First-principles data

Neptunium-237 Mössbauer spectra of CsCaNpCl6 in P-31c was studied in DFT (r2SCAN), where its isomer shift at Np nuclei (NpAl2 standard) equals 29 mm/s.

Within DFT (r2SCAN), SrYMnS4 in P-1 is found to have a main component V_zz of the EFG tensor at Mn of 4.94 ×10²¹ V/m², an asymmetry parameter of the electric field gradient at Mn of 0.44, a Mn quadrupolar coupling constant C_Q (absolute value) of 39.4 MHz and a highest pure quadrupole resonance frequency of manganese of 11.4 MHz.

YMg4Au in P-62m was studied in DFT (r2SCAN), where its average QTAIM charge of Y equals 1.38 e, its average QTAIM charge of Mg equals 0.63 e and its average QTAIM charge of Au equals -3.66 e.

Ca3ThPu2N6 in C2/m was studied in DFT (r2SCAN), where its N_V (300 K) equals 6.2e+19 per cm³, its VB1–VB2 splitting in the spin channel of the VBM equals 0.21 eV and its energy separation between the spin-up and spin-down valence-band maxima equals 1.00 eV.

Gd2Rh2Cd in Immm was studied in DFT (r2SCAN), where its interband contribution to ε_2 at 3 eV equals 16 and its interband contribution to ε_2 at 5 eV equals 6.5.

Li6NI2Br in I4/m was studied in DFT (r2SCAN), where its Bader volume averaged over Li sites equals 4.0 Å3, its Bader volume averaged over N sites equals 29.3 Å3, its Bader volume averaged over I sites equals 52.0 Å3 and its Bader volume averaged over Br sites equals 40.5 Å3.

Ti5Ru4Rh in P4/mmm was studied in DFT (r2SCAN), where its interband contribution to ε_2 at 0.5 eV equals 42, its interband contribution to ε_2 at 0.75 eV equals 29, its interband contribution to ε_2 at 1 eV equals 26, its interband contribution to ε_2 at 1.25 eV equals 20, its interband contribution to ε_2 at 1.5 eV equals 21 and its interband contribution to ε_2 at 2 eV equals 32.

ZnGa2Te4 in P-42m was studied in r²SCAN+rVV10, where its E_form equals -0.44 eV/atom.

Within DFT (r2SCAN), monoclinic Y2O3 in C2/m is found to have an average QTAIM charge of Y of 2.20 e and an average QTAIM charge of O of -1.47 e.

CoInTiS3 in P21/m was studied in DFT (r2SCAN), where its closest Co–S contact distance equals 2.23 Å, its closest Ti–S contact distance equals 2.38 Å and its closest In–S contact distance equals 2.87 Å.

Within DFT (r2SCAN), GdPdIn2 in Cmcm is found to have a Bader volume averaged over Gd sites of 19.4 Å3, a Bader volume averaged over Pd sites of 23.0 Å3 and a Bader volume averaged over In sites of 23.4 Å3.

AgCrOF4 in P-1 was studied in hybrid DFT (HSE06), where its maximum absolute local magnetic moment on Cr (atomic-sphere integration) equals 1.83 μ_B, its maximum absolute local magnetic moment on Ag (atomic-sphere integration) equals 0.59 μ_B and its maximum absolute local magnetic moment on O (atomic-sphere integration) equals 0.41 μ_B.

Ta2FeAl3 in P63/mmc was studied in DFT (r2SCAN), where its partial DOS of Ta 5d states at E_F per eV and Ta atom equals 0.50, its partial DOS of Fe 3d states at E_F per eV and Fe atom equals 0.63 and its partial DOS of Al 3p states at E_F per eV and Al atom equals 0.11.

Ba4AuIn3 in P4/mmm was studied in DFT (r2SCAN), where its incompressibility equals 25 GPa.

Tl2CuHgI6 in C2/m was studied in r²SCAN+rVV10, where its electron effective mass m* equals 1.80 mₑ.

Within DFT (r2SCAN), CaLaPtGe2 in C2/m is found to have a Re(ε) at 633 nm of 3.3 and an imaginary part of the relative permittivity at 633 nm of 13.

Within DFT (r2SCAN), La4Ti3O8S4 in C2 is found to have an electron effective mass along [010] of 0.79 mₑ and an electron m* (∥ a) of 36 mₑ.

MgCu2P4 in Fddd was studied in DFT (r2SCAN), where its atomic volume equals 16.6 Å³/atom.

Within r²SCAN+rVV10, Sn4PSe3 in P2/c is found to have a DOS(E_F) (with SOC) of 0.34 per eV per atom.

Fe4Ni3 in P6/mmm was studied in DFT (r2SCAN), where its Re(ε) at 633 nm equals -5.2 and its imaginary part of the relative permittivity at 633 nm equals 24.

Rb7H5Cl in Cmcm was studied in r²SCAN+rVV10, where its calculated electronic band gap equals 0.00 eV.

BaPdAl in P213 was studied in DFT (r2SCAN), where its G equals 10.8 GPa, its E equals 30.2 GPa, its Poisson's ratio (μ) equals 0.39, its mass density equals 5.40 g/cm^3, its K equals 47.9 GPa and its universal anisotropy equals 0.04.

C18H14N4OS in P21 was studied in r²SCAN+rVV10 shifted to the HSE06 gap, where its energy at which direct absorption first reaches 1 per micrometre equals 3.45 eV, its calculated absorption onset relative to the band gap equals 0.01 eV, its energy at which direct absorption first reaches 10 per micrometre equals 3.61 eV, its direct optical absorption coefficient α at λ = 589 nm equals 0.00 per μm and its photovoltaic efficiency limit of a 0.5 μm film from direct optical transitions equals 1.4 %.

C16H32N6NiO14 in P-1 was studied in r²SCAN+rVV10, where its E_form equals -0.56 eV/atom.

V6CrGe in Amm2 was studied in DFT (r2SCAN), where its closest V–V contact distance equals 2.51 Å, its closest V–Cr contact distance equals 2.55 Å and its closest V–Ge contact distance equals 2.56 Å.

Na2CeGeTe4 in P2/m was studied in r²SCAN+rVV10, where its closest Ge–Te contact distance equals 3.00 Å, its closest Ce–Te contact distance equals 3.04 Å and its closest Na–Te contact distance equals 3.19 Å.

Within r²SCAN+rVV10, PuNBr in P4/nmm is found to have an in-plane (ab) electron effective mass of 2.4 mₑ.

Within r²SCAN shifted to the HSE06 gap, Rb3PtH5 in P4/mbm is found to have a static refractive index n(0) of 1.77, an electronic dielectric constant of 3.15, an index of refraction at 589 nm of 1.83, a double refraction at long wavelengths of 0.017, an optical anisotropy Δn (589 nm) of 0.011 and an Abbe's number of 19.

PdAgSb6 in C2/m was studied in r²SCAN+rVV10, where its calculated E_g^SOC equals 0.00 eV.

La4AsSe3 in Cmmm was studied in r²SCAN+rVV10, where its G equals 39.7 GPa, its E equals 101 GPa, its Poisson's ratio (μ) equals 0.27, its mass density equals 6.33 g/cm^3, its K equals 74.2 GPa and its universal anisotropy equals 2.1.

PtZn5 in P-62m was studied in DFT (r2SCAN), where its average QTAIM charge of Pt equals -1.13 e and its average QTAIM charge of Zn equals 0.23 e.

Within DFT (r2SCAN), CsRuV2O8 in C2/m is found to have a main component V_zz of the EFG tensor at Cs of -5.31 ×10²¹ V/m², an asymmetry parameter of the electric field gradient at Cs of 0.27, a Cs quadrupolar coupling constant C_Q (absolute value) of 0.440 MHz, a highest pure quadrupole resonance frequency of cesium of 0.094 MHz, a main component V_zz of the EFG tensor at Ru of 1.19 ×10²¹ V/m² and an asymmetry parameter of the electric field gradient at Ru of 0.36.